Crystal  Space group  System  Method  Remark  Result
monoclinic CaSb₂ (calcium diantimonide)  P2₁/m  (010) face, 8.6 Å thick film  PW91  doubtful  near-Fermi-level density of states (DOS, window half-width ≈ 0.2 eV) 0.485 states/eV per atom
trigonal ordered W₀.₅Mo₀.₅N  P3m1  titanium-for-tungsten substitution (site 2 of 2), sublattice concentration 1/8  PBE+rVV10L  doubtful: it includes the strain energy of another functional's geometry  substitution energy E_sub -2.87 eV
GeSi3  Pmn21  -  HSE06@PBE  -  theoretical energy gap 1.10 eV
zincblende gallium nitride  -  (110) face, 11.1 Å thick film  PBEsol  -  surface formation energy 1.94 J/m2